DFT results

clean (1̄11) face of HfO₂ in the monoclinic phase, Si atom (bonded to 4 H, and to O of the surface) of intact adsorbed SiH4, adsorbed at a surface density of 0.76 × 10¹⁴ per cm² / PBEsol ΔSCF on r2SCAN+rVV10 geometries (remark: not checked against measurements; at best metastable, as a reacted form is lower) / Si 2p3/2 core-level shift with respect to Si bound to 4 H atoms in gaseous SiH₄ -1.42 eV